## B1 Pd1 Pt1 (Fdd2)
r2SCAN results
electric field gradient V<sub>zz</sub> at Pt: -3.34 ×10²¹ V/m²
asymmetry parameter of the electric field gradient at Pt: 0.61

## Au2 Cl1 Cs6 H3 (C2/m)
r2SCAN+rVV10 results
electric field gradient V<sub>zz</sub> at Au: 20.3 ×10²¹ V/m²
asymmetry parameter of the electric field gradient at Au: 0.41
absolute value of the nuclear quadrupole coupling constant of gold: 268 MHz
highest-frequency Au NQR line: 138 MHz

## H1 Pt1 Th1 (P2<sub>1</sub>/m)
r2SCAN results
electric field gradient V<sub>zz</sub> at Th: -8.48 ×10²¹ V/m²
asymmetry parameter of the electric field gradient at Th: 0.31
absolute value of the nuclear quadrupole coupling constant of thorium: 638 MHz
highest-frequency Th NQR line: 188 MHz
electric field gradient V<sub>zz</sub> at Pt: 31.9 ×10²¹ V/m²
asymmetry parameter of the electric field gradient at Pt: 0.90

## Ac2 As2 Au1 O1 (C2/m)
r2SCAN results
electric field gradient V<sub>zz</sub> at Au: 50.5 ×10²¹ V/m²
asymmetry parameter of the electric field gradient at Au: 0.32
absolute value of the nuclear quadrupole coupling constant of gold: 668 MHz
highest-frequency Au NQR line: 339 MHz

## Ir1 Pd1 Te6 (R-3)
r2SCAN+rVV10 results
electric field gradient V<sub>zz</sub> at Ir: -3.33 ×10²¹ V/m²
asymmetry parameter of the electric field gradient at Ir: 0.00

## In1 Si2 Y5 (I4/mcm)
r2SCAN results
electric field gradient V<sub>zz</sub> at In: -1.07 ×10²¹ V/m²
asymmetry parameter of the electric field gradient at In: 0.00
electric field gradient V<sub>zz</sub> at Si: 2.28 ×10²¹ V/m²
asymmetry parameter of the electric field gradient at Si: 0.34

## Ag4 Au1 Zn5 (P4/mmm)
r2SCAN results
electric field gradient V<sub>zz</sub> at Au: -2.34 ×10²¹ V/m²
asymmetry parameter of the electric field gradient at Au: 0.00
absolute value of the nuclear quadrupole coupling constant of gold: 30.9 MHz
highest-frequency Au NQR line: 15.5 MHz

## Au1 Cu1 Mg1 Rh1 (Pmmm)
r2SCAN results
electric field gradient V<sub>zz</sub> at Au: 23.7 ×10²¹ V/m²
asymmetry parameter of the electric field gradient at Au: 0.27

## Au2 Cu1 Ni1 (Cmmm)
r2SCAN results
electric field gradient V<sub>zz</sub> at Au: 5.89 ×10²¹ V/m²
asymmetry parameter of the electric field gradient at Au: 0.05
absolute value of the nuclear quadrupole coupling constant of gold: 77.9 MHz
highest-frequency Au NQR line: 38.9 MHz

## Ir1 Pd2 Sr8 (C2/m)
r2SCAN+rVV10 results
electric field gradient V<sub>zz</sub> at Ir: 3.92 ×10²¹ V/m²
asymmetry parameter of the electric field gradient at Ir: 0.85
absolute value of the nuclear quadrupole coupling constant of iridium: 77.4 MHz
highest-frequency Ir NQR line: 43.1 MHz

## Au2 P4 Sr3 (C2/m)
r2SCAN results
electric field gradient V<sub>zz</sub> at Au: 36.9 ×10²¹ V/m²
asymmetry parameter of the electric field gradient at Au: 0.17
absolute value of the nuclear quadrupole coupling constant of gold: 488 MHz
highest-frequency Au NQR line: 245 MHz

## DyPt2Si2 (I4/mmm)
r2SCAN results
electric field gradient V<sub>zz</sub> at Pt: -3.81 ×10²¹ V/m²
asymmetry parameter of the electric field gradient at Pt: 0.00
electric field gradient V<sub>zz</sub> at Si: 0.13 ×10²¹ V/m²
asymmetry parameter of the electric field gradient at Si: 0.00